First-principles data

the reaction BH3* → BH2* + H* on Mo(110) precovered with 6.2 I per nm², 1.12 nm² cell; rev-vdW-DF2 (remark: not checked against measurements); reaction energy relative to isolated adsorbed species, without coadsorbate interactions: -0.36 eV
I-doped wurtzite CdSe (P6₃mc) with I on 2.78% of the Se sites (4.9×10²⁰ cm⁻³), periodic array of neutral dopants, at the undoped r2SCAN+rVV10 lattice, no spin-orbit coupling; LAK on r²SCAN geometries (remark: the same calculation in HSE06 missed its lab check); increase in the optical gap ΔEg,opt (undoped host, rigid bands, equal electron density): 1.159 eV; optical mass m_opt of the unperturbed host bands filled to the same electron concentration: 0.337 m_0; bare plasma energy for the same number of electrons in the rigid bands of the undoped host: 1.41 eV
the reaction SiH3N(CH3)2* → N(CH3)2* + SiH3* on Mo/Si-terminated tetragonal MoSi2(110); harmonic transition-state theory on r²SCAN+rVV10//rev-vdW-DF2 (remark: the same calculation in rev-vdW-DF2 missed its lab check on barriers); lg(k_fwd/s⁻¹) at 200 °C: 3.0; lg(k_fwd/s⁻¹) at 300 °C: 4.7; lg(k_fwd/s⁻¹) at 400 °C: 5.9; log10 of the reverse reaction rate per site in s⁻¹ at unit coverages and 300 °C: 6.4; log10 of the reactive sticking coefficient at 300 °C: 0.0
pristine MgO (100) facet, surface Mg atom (bonded to 4 O, and to 2 F of the adsorbate; level with the adsorbate-free surface's top heavy atom; one of 2 alike) beside reacted hexafluorobutadiene (split into C4F5 (on Mg and O) and F (on Mg)), coverage 0.71 per nm²; PBEsol ΔSCF on r²SCAN+rVV10 geometries (remark: its lab check passed, but had no case like this; its calibration, in a metal, may not carry over; other products may be lower); binding energy Eb of the magnesium 2p3/2 level with respect to the vacuum level of the surface without adsorbates (calibrated to one measured line): 54.05 eV